- HfO2 (amorphous, 6.7 surface OH per nm²), Hf atom (in C6H16HfN2; bonded to 2 N, and to 3 O of the surface) of the adsorbed product of the step O-H* + O-Hf(NEtMe)3* → (O)2Hf(NEtMe)2* + HNEtMe (earlier: Hf(NEtMe)4 binds at O-H and loses NEtMe as HNEtMe), coverage 0.84 per nm²: PBEsol ΔSCF on r²SCAN+rVV10 geometries (remark: its lab check passed, but had no case like this; one small patch, and a learned potential made the glass; the product may have lower forms; less sure for a transition metal in a compound) core-level Hf 4f7/2 binding-energy shift (relative to the substrate's own line) -0.35 eV
- CH3CH2I on Ru(0001) precovered with C8H12 (1,5-cyclooctadiene) at 1.3 per nm², 1.59 nm² cell, cod: 1,5-cyclooctadiene: optB88-vdW//rev-vdW-DF2 (remark: the same calculation in rev-vdW-DF2 missed its lab check on clean surfaces; the clean surface's cell may differ in width) change in adsorption energy from the clean surface (positive if weaker) 0.16 eV